First-principles data

formula	symmetry	case	method	remark	tensile surface stress averaged over directions [N/m]
Ag(AsF6)F(0 1 0) surface	No. 62	2 F termination above AgAsF3	r2SCAN	-	0.1
K(NH3)2NH2	C2221	(100) surface, ending in half a plane of K over 2 H	r²SCAN+rVV10	-	0.1
Mg2Pd3Cu(10-10) surface	No. 164	half a layer of PdCu termination above MgPd	r2SCAN	-	1.2
double perovskite La2CoIrO6(1 1 -3) surface	-	O termination above 3 O	r2SCAN	-	1.3
cadmium tin arsenide(0 0 1) surface	No. 115	half a layer of Cd termination above As	r²SCAN+rVV10	-	0.5
SrCuSn2(1 1 0) surface	No. 63	Sr termination above Sn	r2SCAN	-	0.9
sodium indium tungstate(0 1 0) surface	No. 13	4 O termination above NaIn	r2SCAN	-	0.7
ZnRuO4	P2/c	(110) surface, ending in 2 O over ZnRu	r2SCAN	-	-0.1
beta-manganese pyrovanadate(1 1 1) surface	No. 12	O termination above O	r²SCAN+U	-	0.5
La2Sc2O5(1 1 0) surface	No. 74	half a layer of ScO termination above LaO	r2SCAN	-	0.7
TmIr2	Fd-3m	(100) surface, ending in half a plane of Tm over 2 Ir	r2SCAN	-	1.9
IST(0 1 0) surface	No. 71	In3SbTe2 termination above In3SbTe2	r²SCAN+rVV10	-	1.0
A15 Nb3Si(1 0 0) surface	-	half a layer of Nb termination above Nb2Si	r2SCAN	-	2.4
CrNiB3(1 0 0) surface	No. 63	CrNiB3 termination above CrNiB3	r2SCAN	-	-0.4
RbCeSe2(10-14) surface	No. 166	Se termination above RbCe	r²SCAN+rVV10	-	0.4
La5AuSe4(1 0 5) surface	No. 71	La5AuSe4 termination above La5AuSe4	r²SCAN+rVV10	-	1.2
L12 LuAl3(1 1 0) surface	No. 221	half a layer of Al termination above LuAl	r2SCAN	-	0.4
Ca2As(1 1 0) surface	No. 139	half a layer of Ca termination above CaAs	r²SCAN+rVV10	-	0.5
C26H20N4O18Tb2(1 -1 0) surface	No. 2	H (out of C2H2O) termination above H, O (out of CO), H (out of CH), H (out of HO), O (out of HO), C (out of CH), C (out of CO), O, C2HO (out of C2H2O) and C	r²SCAN+rVV10	4f levels left out	0.1
Sr3Au4Sb2(0 0 1) surface	No. 12	Au termination above Sr and Sb	r²SCAN+rVV10	-	-0.5
CuInTe2	I-42d	(110) surface, ending in Te over CuIn	r²SCAN+rVV10	-	0.3
La2MgCu2(1 1 0) surface	No. 127	half a layer of Mg termination above La	r2SCAN	-	0.2
Ni(O2)2F2(1 1 0) surface	No. 29	O termination above O and O	r²SCAN+rVV10	-	0.1
Bi6ZrO12(14-50) surface	No. 148	2 O termination above 2 O and Bi6ZrO4	r2SCAN	-	1.0
La3SnO2(1 0 1) surface	No. 139	half a layer of Sn termination above La	r2SCAN	-	1.7
AgP15	P-1	(1-10) surface, ending in AgP3 over 2 P	r²SCAN+rVV10	-	-0.3
C15 NpOs2(1 1 1) surface	-	half a layer of Os termination above Np	r2SCAN	-	3.2
CaAuSb(10-10) surface	No. 186	half a layer of Ca termination above AuSb	r2SCAN	-	-0.6
zirconium triselenide(1 3 0) surface	No. 63	Se termination above Se and ZrSe	r²SCAN+rVV10	-	0.3
U2SbN2(1 0 1) surface	No. 139	half a layer of Sb termination above N	r2SCAN	-	0.1
CsMnHP3O10(1 0 0) surface	No. 5	half a layer of O termination above P, O, half a layer of O and O	r²SCAN+U	-	0.7
NdAuSn(10-10) surface	No. 186	half a layer of Nd termination above AuSn	r2SCAN	-	-0.2